Experimentally, unstrained GaAs (sphalerite, F-43m) has a band gap of 1.42 eV (298 K). zinc-blende GaAs [F-43m] (-1.5% uniaxial strain along [110], other dimensions held) was studied in GW (G0W0@PBEsol), where its theoretical lowest direct bandgap equals 1.349 eV.